PtAgB [R3̄m]
functional: DFT-r2SCAN
mean Bader charge on platinum atoms: -0.56 e
mean Bader charge on silver atoms: 0.00 e
mean Bader charge on boron atoms: 0.56 e

LaCuAgIn [F4̄3m]
functional: DFT-r2SCAN
mean Bader charge on lanthanum atoms: 1.39 e
mean Bader charge on copper atoms: -0.55 e
mean Bader charge on silver atoms: -0.66 e
mean Bader charge on indium atoms: -0.19 e

EuAlH₅ [P2₁2₁2₁]
functional: DFT-r2SCAN
mean Bader charge on europium atoms: 1.49 e
mean Bader charge on aluminum atoms: 2.35 e
mean Bader charge on hydrogen atoms: -0.77 e

Sr2Ag4InGe3 [P-4m2]
functional: DFT-r2SCAN
mean Bader charge on strontium atoms: 1.42 e
mean Bader charge on silver atoms: -0.45 e
mean Bader charge on indium atoms: 0.20 e
mean Bader charge on germanium atoms: -0.42 e

K3AgPu2S6 [C2/m]
functional: r2SCAN+rVV10
mean Bader charge on potassium atoms: 0.80 e
mean Bader charge on silver atoms: 0.50 e
mean Bader charge on plutonium atoms: 1.97 e
mean Bader charge on sulfur atoms: -1.14 e

BaPt [P6₃/mmc]
functional: DFT-r2SCAN
mean Bader charge on barium atoms: 1.21 e
mean Bader charge on platinum atoms: -1.21 e

La2InSe [Cmcm]
functional: r2SCAN+rVV10
mean Bader charge on lanthanum atoms: 1.41 e
mean Bader charge on indium atoms: -1.30 e
mean Bader charge on selenium atoms: -1.53 e

AgHg2Br6 [C2/c]
functional: r2SCAN+rVV10
mean Bader charge on silver atoms: 0.64 e
mean Bader charge on mercury atoms: 0.70 e
mean Bader charge on bromine atoms: -0.34 e

Lu₂AlSi₂ [Immm]
functional: DFT-r2SCAN
mean Bader charge on lutetium atoms: 1.47 e
mean Bader charge on aluminum atoms: 0.88 e
mean Bader charge on silicon atoms: -1.91 e

AuSb₃Se₃ [P2₁/m]
functional: r2SCAN+rVV10
mean Bader charge on gold atoms: -0.65 e
mean Bader charge on antimony atoms: 0.81 e
mean Bader charge on selenium atoms: -0.60 e

MgNi2Zn [Fm-3m]
functional: DFT-r2SCAN
mean Bader charge on magnesium atoms: 1.58 e
mean Bader charge on nickel atoms: -0.75 e
mean Bader charge on zinc atoms: -0.08 e

Sr3Pt7Au2 [R-3m]
functional: DFT-r2SCAN
mean Bader charge on strontium atoms: 1.43 e
mean Bader charge on platinum atoms: -0.53 e
mean Bader charge on gold atoms: -0.28 e

YNiP [P6₃/mmc]
functional: DFT-r2SCAN
mean Bader charge on yttrium atoms: 1.76 e
mean Bader charge on nickel atoms: -0.49 e
mean Bader charge on phosphorus atoms: -1.27 e

MgInNpCl₆ [P3̄1c]
functional: r2SCAN+U
mean Bader charge on magnesium atoms: 1.74 e
mean Bader charge on indium atoms: 0.85 e
mean Bader charge on neptunium atoms: 2.12 e
mean Bader charge on chlorine atoms: -0.79 e

Li₄Ba₂GeSi [Pmm2]
functional: DFT-r2SCAN
mean Bader charge on lithium atoms: 0.84 e
mean Bader charge on barium atoms: 1.12 e
mean Bader charge on germanium atoms: -2.78 e
mean Bader charge on silicon atoms: -2.82 e

ZrTiMoCu [F4̄3m]
functional: DFT-r2SCAN
mean Bader charge on zirconium atoms: 1.20 e
mean Bader charge on titanium atoms: 1.18 e
mean Bader charge on molybdenum atoms: -1.39 e
mean Bader charge on copper atoms: -0.99 e

LaMgAg₄Al₂ [R3̄m]
functional: DFT-r2SCAN
mean Bader charge on lanthanum atoms: 1.53 e
mean Bader charge on magnesium atoms: 1.58 e
mean Bader charge on silver atoms: -1.17 e
mean Bader charge on aluminum atoms: 0.78 e

CsSrFeF₆ [Imma]
functional: r2SCAN+U
mean Bader charge on cesium atoms: 0.94 e
mean Bader charge on strontium atoms: 1.73 e
mean Bader charge on iron atoms: 2.13 e
mean Bader charge on fluorine atoms: -0.80 e

La₃NiPt₂Zn₃ [P6̄2m]
functional: DFT-r2SCAN
mean Bader charge on lanthanum atoms: 1.46 e
mean Bader charge on nickel atoms: -0.78 e
mean Bader charge on platinum atoms: -1.55 e
mean Bader charge on zinc atoms: -0.17 e

Y₃Ag [Immm]
functional: DFT-r2SCAN
mean Bader charge on silver atoms: -2.17 e

ZrTaFeRu [P4mm]
functional: DFT-r2SCAN
mean Bader charge on zirconium atoms: 1.38 e
mean Bader charge on tantalum atoms: 1.01 e
mean Bader charge on iron atoms: -0.97 e
mean Bader charge on ruthenium atoms: -1.43 e

Ca3Ga3Ge3O14 [P321]
functional: DFT-r2SCAN
mean Bader charge on calcium atoms: 1.66 e
mean Bader charge on gallium atoms: 1.97 e
mean Bader charge on germanium atoms: 2.45 e
mean Bader charge on oxygen atoms: -1.30 e

Y₂AgSb₄ [P4̄m2]
functional: r2SCAN+rVV10
mean Bader charge on yttrium atoms: 1.69 e
mean Bader charge on silver atoms: -0.50 e
mean Bader charge on antimony atoms: -0.72 e

KPu(PO₄)₂ [C2/m]
functional: r2SCAN+U
mean Bader charge on potassium atoms: 0.92 e
mean Bader charge on plutonium atoms: 2.80 e
mean Bader charge on phosphorus atoms: 3.86 e
mean Bader charge on oxygen atoms: -1.43 e